Ca2Au3Al (Cm)
functional: r²SCAN
mean atoms-in-molecules (AIM) basin volume for Ca: 13.9 Å^3
mean atoms-in-molecules (AIM) basin volume for Au: 30.9 Å^3
mean atoms-in-molecules (AIM) basin volume for Al: 11.1 Å^3

Pd₄Pt₄Te (I4/mmm)
functional: r²SCAN
mean atoms-in-molecules (AIM) basin volume for Pd: 14.5 Å^3
mean atoms-in-molecules (AIM) basin volume for Pt: 16.6 Å^3
mean atoms-in-molecules (AIM) basin volume for Te: 17.0 Å^3

HgN₂Br₂ (C2/m)
functional: r2SCAN+rVV10
mean atoms-in-molecules (AIM) basin volume for Hg: 23.5 Å^3
mean atoms-in-molecules (AIM) basin volume for N: 19.1 Å^3
mean atoms-in-molecules (AIM) basin volume for Br: 36.8 Å^3

SrCa₂Pt₇B₂ (R3̄m)
functional: r²SCAN
mean atoms-in-molecules (AIM) basin volume for Sr: 15.5 Å^3
mean atoms-in-molecules (AIM) basin volume for Ca: 13.4 Å^3
mean atoms-in-molecules (AIM) basin volume for Pt: 20.9 Å^3
mean atoms-in-molecules (AIM) basin volume for B: 6.4 Å^3

K4BaP2S8 (Ibam)
functional: r2SCAN+rVV10
mean atoms-in-molecules (AIM) basin volume for K: 21.8 Å^3
mean atoms-in-molecules (AIM) basin volume for Ba: 26.0 Å^3
mean atoms-in-molecules (AIM) basin volume for P: 10.0 Å^3
mean atoms-in-molecules (AIM) basin volume for S: 32.9 Å^3

Cs₄RuO₅ (C2)
functional: r²SCAN
mean atoms-in-molecules (AIM) basin volume for Cs: 35.1 Å^3
mean atoms-in-molecules (AIM) basin volume for Ru: 11.2 Å^3
mean atoms-in-molecules (AIM) basin volume for O: 16.6 Å^3

BaSrAl (I4mm)
functional: r²SCAN
mean atoms-in-molecules (AIM) basin volume for Ba: 40.1 Å^3
mean atoms-in-molecules (AIM) basin volume for Sr: 31.9 Å^3
mean atoms-in-molecules (AIM) basin volume for Al: 54.8 Å^3

TlPrMo2O8 (P4/nnc)
functional: r²SCAN
mean atoms-in-molecules (AIM) basin volume for Tl: 29.6 Å^3
mean atoms-in-molecules (AIM) basin volume for Pr: 16.8 Å^3
mean atoms-in-molecules (AIM) basin volume for Mo: 10.7 Å^3
mean atoms-in-molecules (AIM) basin volume for O: 15.5 Å^3

YFe2O4 (C2/m)
functional: r2SCAN+U
mean atoms-in-molecules (AIM) basin volume for Y: 12.3 Å^3
mean atoms-in-molecules (AIM) basin volume for Fe: 9.8 Å^3
mean atoms-in-molecules (AIM) basin volume for O: 14.1 Å^3

samarium(III) bromide (Cmcm)
functional: r2SCAN+rVV10
mean atoms-in-molecules (AIM) basin volume for Sm: 17.7 Å^3
mean atoms-in-molecules (AIM) basin volume for Br: 33.0 Å^3

K3GdCl6 (P21/c)
functional: r2SCAN+rVV10
mean atoms-in-molecules (AIM) basin volume for K: 21.5 Å^3
mean atoms-in-molecules (AIM) basin volume for Gd: 16.0 Å^3
mean atoms-in-molecules (AIM) basin volume for Cl: 36.7 Å^3

RbTlSb (C2/m)
functional: r2SCAN+rVV10
mean atoms-in-molecules (AIM) basin volume for Rb: 29.2 Å^3
mean atoms-in-molecules (AIM) basin volume for Tl: 37.4 Å^3
mean atoms-in-molecules (AIM) basin volume for Sb: 42.7 Å^3

NbCuZnIn (Pmmm)
functional: r²SCAN
mean atoms-in-molecules (AIM) basin volume for Nb: 16.1 Å^3
mean atoms-in-molecules (AIM) basin volume for Cu: 15.0 Å^3
mean atoms-in-molecules (AIM) basin volume for Zn: 15.0 Å^3
mean atoms-in-molecules (AIM) basin volume for In: 18.5 Å^3

CsAuUTe₃ (Cmcm)
functional: r2SCAN+rVV10
mean atoms-in-molecules (AIM) basin volume for Cs: 37.8 Å^3
mean atoms-in-molecules (AIM) basin volume for Au: 26.2 Å^3
mean atoms-in-molecules (AIM) basin volume for U: 22.3 Å^3
mean atoms-in-molecules (AIM) basin volume for Te: 41.5 Å^3

V3Zn2C (P4132)
functional: r²SCAN
mean atoms-in-molecules (AIM) basin volume for V: 10.4 Å^3
mean atoms-in-molecules (AIM) basin volume for Zn: 14.5 Å^3
mean atoms-in-molecules (AIM) basin volume for C: 11.2 Å^3

Y3Cu4Ge2 (P-62m)
functional: r²SCAN
mean atoms-in-molecules (AIM) basin volume for Y: 15.4 Å^3
mean atoms-in-molecules (AIM) basin volume for Cu: 17.1 Å^3
mean atoms-in-molecules (AIM) basin volume for Ge: 25.0 Å^3

Cu2Ga2TeS3 (C2)
functional: r²SCAN
mean atoms-in-molecules (AIM) basin volume for Cu: 14.5 Å^3
mean atoms-in-molecules (AIM) basin volume for Ga: 13.8 Å^3
mean atoms-in-molecules (AIM) basin volume for Te: 33.7 Å^3
mean atoms-in-molecules (AIM) basin volume for S: 24.7 Å^3

Ti₃NiPd₃As₄ (Pm)
functional: r²SCAN
mean atoms-in-molecules (AIM) basin volume for Ti: 10.4 Å^3
mean atoms-in-molecules (AIM) basin volume for Ni: 12.6 Å^3
mean atoms-in-molecules (AIM) basin volume for Pd: 17.9 Å^3
mean atoms-in-molecules (AIM) basin volume for As: 20.2 Å^3

MgCu4Ge2 (R-3m)
functional: r²SCAN
mean atoms-in-molecules (AIM) basin volume for Mg: 6.5 Å^3
mean atoms-in-molecules (AIM) basin volume for Cu: 12.7 Å^3
mean atoms-in-molecules (AIM) basin volume for Ge: 22.7 Å^3

YNi₂Sn₃ (I4/mmm)
functional: r²SCAN
mean atoms-in-molecules (AIM) basin volume for Y: 16.7 Å^3
mean atoms-in-molecules (AIM) basin volume for Ni: 16.6 Å^3
mean atoms-in-molecules (AIM) basin volume for Sn: 24.4 Å^3

terbium hexaboride (Pm3̄m)
functional: r²SCAN
mean atoms-in-molecules (AIM) basin volume for Tb: 16.4 Å^3
mean atoms-in-molecules (AIM) basin volume for B: 8.7 Å^3

Y₂Mg₃Au₄ (P3̄m1)
functional: r²SCAN
mean atoms-in-molecules (AIM) basin volume for Y: 15.5 Å^3
mean atoms-in-molecules (AIM) basin volume for Mg: 7.4 Å^3
mean atoms-in-molecules (AIM) basin volume for Au: 34.0 Å^3

KBeTiS₃ (Cmcm)
functional: r²SCAN
mean atoms-in-molecules (AIM) basin volume for K: 20.5 Å^3
mean atoms-in-molecules (AIM) basin volume for Be: 2.0 Å^3
mean atoms-in-molecules (AIM) basin volume for Ti: 9.7 Å^3
mean atoms-in-molecules (AIM) basin volume for S: 29.7 Å^3

ordered ScIn₁.₅Al₀.₅ (Cmmm)
functional: r²SCAN
mean atoms-in-molecules (AIM) basin volume for Sc: 13.0 Å^3
mean atoms-in-molecules (AIM) basin volume for In: 27.1 Å^3
mean atoms-in-molecules (AIM) basin volume for Al: 20.9 Å^3

Y₂Pd₅Pt (Pbam)
functional: r²SCAN
mean atoms-in-molecules (AIM) basin volume for Y: 13.0 Å^3
mean atoms-in-molecules (AIM) basin volume for Pd: 18.1 Å^3
mean atoms-in-molecules (AIM) basin volume for Pt: 20.7 Å^3

ordered Na₁.₅Li₀.₅PuSe₃ (C2/m)
functional: r2SCAN+rVV10
mean atoms-in-molecules (AIM) basin volume for Na: 9.5 Å^3
mean atoms-in-molecules (AIM) basin volume for Li: 4.2 Å^3
mean atoms-in-molecules (AIM) basin volume for Pu: 19.8 Å^3
mean atoms-in-molecules (AIM) basin volume for Se: 37.6 Å^3

Y₂AuB₂ (Cmmm)
functional: r²SCAN
mean atoms-in-molecules (AIM) basin volume for Y: 14.8 Å^3
mean atoms-in-molecules (AIM) basin volume for Au: 28.5 Å^3
mean atoms-in-molecules (AIM) basin volume for B: 13.1 Å^3

Mn₂CoIr₉ (P4/mmm)
functional: r²SCAN
mean atoms-in-molecules (AIM) basin volume for Mn: 8.9 Å^3
mean atoms-in-molecules (AIM) basin volume for Co: 9.3 Å^3
mean atoms-in-molecules (AIM) basin volume for Ir: 15.4 Å^3

Ni₂ZrGe (Cmcm)
functional: r²SCAN
mean atoms-in-molecules (AIM) basin volume for Ni: 14.0 Å^3
mean atoms-in-molecules (AIM) basin volume for Zr: 13.5 Å^3
mean atoms-in-molecules (AIM) basin volume for Ge: 15.6 Å^3

ZrAgAu (P6̄m2)
functional: r²SCAN
mean atoms-in-molecules (AIM) basin volume for Zr: 15.1 Å^3
mean atoms-in-molecules (AIM) basin volume for Ag: 18.6 Å^3
mean atoms-in-molecules (AIM) basin volume for Au: 21.9 Å^3

Mg₂IrGe₂ (P4/mbm)
functional: r²SCAN
mean atoms-in-molecules (AIM) basin volume for Mg: 6.0 Å^3
mean atoms-in-molecules (AIM) basin volume for Ir: 27.5 Å^3
mean atoms-in-molecules (AIM) basin volume for Ge: 22.9 Å^3

La₃CuAg₂In₃ (P6̄2m)
functional: r²SCAN
mean atoms-in-molecules (AIM) basin volume for La: 24.2 Å^3
mean atoms-in-molecules (AIM) basin volume for Cu: 18.9 Å^3
mean atoms-in-molecules (AIM) basin volume for Ag: 27.0 Å^3
mean atoms-in-molecules (AIM) basin volume for In: 27.0 Å^3